With rev-vdW-DF2//r2SCAN+rVV10, we obtain for hydroxylated monoclinic HfO₂ (001) slab, 7.6 bridging OH per nm², 0.9 OH per nm² replaced by Br (in-plane supercell area: 1.05 nm2) a change in the vacuum level from the unmodified surface, with potentials aligned deep in the slab of 0.23 eV. With rev-vdW-DF2//r2SCAN+rVV10, we obtain for Cl adsorbed on clean Si(100)-p(2×2) with tilted dimers, 6.8 atoms/nm² (in-plane supercell area: 1.18 nm2) (remark: r2SCAN+rVV10 missed its lab check on level shifts) a change in the vacuum level from the unmodified surface, with potentials aligned deep in the slab of 0.70 eV. With RPBE//r2SCAN+rVV10, we obtain for AlN(10-10), with one NH2 on each top Al and one H on each top N, after adsorbing 8.6 HF per nm² (in-plane supercell area: 0.93 nm2) (remark: a rebuilt layer, which a real surface needn't reach) a change in the vacuum level from the unmodified surface, with potentials aligned deep in the slab of -0.19 eV. Calculations on a rearranged form of bare β-Si3N4(0001), after replacing 1.3 N per nm² by 3 Cl each (1.50 nm² cell) with RPBE//r2SCAN+rVV10 (remark: a rebuilt layer, which a real surface needn't reach) yield a change in the vacuum level from the unmodified surface, with potentials aligned deep in the slab of 0.31 eV.